DFT results

Task: estimate the r2SCAN result for Tl3NpF8 (space group Pm-3m).
Answer: formation energy from the elements -2.80 eV per atom

Q: What does r²SCAN+rVV10 give for triclinic C₂₀H₂₀Br₄O₈ (space group P1̄, No. 2)?
A: The formation energy from the elements is -0.31 eV per atom.

Q: What does r2SCAN give for tetragonal In₈Sb (space group I4/mmm, No. 139)?
A: The formation energy from the elements is 0.03 eV per atom.

Q: What does r2SCAN give for tetragonal Sc₄Pd₃Ga₁₆ (space group P4/mmm, No. 123)?
A: The formation energy from the elements is -0.53 eV per atom.